Simulation summary

Crystal, Space group, System, Method, Result
CuPt-ordered InP0.5As0.5 (11-20) surface, #160, 4.2-Å-thick slab, DFT-HSE06, theoretical smallest direct gap 2.429 eV
γ-LiAlO2 (001) surface, -, 9.4-Å-thick slab, WC, ionization potential 6.32 eV